First-principles data

With r²SCAN, we obtain for Fe2Pd3Si (space group No. 123) a volume of 13.8 Å³/atom. Calculations on Cs2K2LiInSn3 (space group No. 9) with r²SCAN yield a density of 3.70 g/cm³, an energy above competing phases of 11 meV/atom and a cohesive energy of 2.22 eV/atom. Calculations on PbAlF7 (space group No. 4) with r²SCAN yield a shear modulus of 50 GPa and a Young's modulus of 116 GPa. Calculations on Ra2SiO4 (space group No. 198) with r²SCAN (remark: the crystal is unstable) yield an energy to give off solid SiO2 of 0.85 eV per formula unit of SiO₂. Calculations on BiCoO3 (space group No. 62) with r²SCAN yield an energy of formation of -1.21 eV/atom. Calculations on SrHfSnS5 (space group No. 36) with r²SCAN yield a calculated least direct gap of 1.33 eV. With r²SCAN, we obtain for Ta2CuB2 (space group No. 65) a calculated band gap of 0.00 eV. Calculations on Fe2ZnGa4 (space group I4/mmm) with r²SCAN yield a density of 7.33 g/cm³, an energy above competing phases of 138 meV/atom, a cohesive energy of 3.11 eV/atom and a states at Fermi level of 0.38 per eV per atom. With r²SCAN, we obtain for Lu2ZrO5 (space group No. 2) an energy of formation of -3.82 eV/atom. With r²SCAN, we obtain for the (1 0 1) face of Li9Be2As2O2Cl3 (space group No. 139) a surface energy of 0.55 J/m2. With r2SCAN+rVV10, we obtain for In2SiTe5 (space group P2221) a volume of 34.9 Å³/atom. Calculations on Fe3Mo2O9 (space group No. 4) with r2SCAN+U yield an energy of formation of -1.74 eV/atom.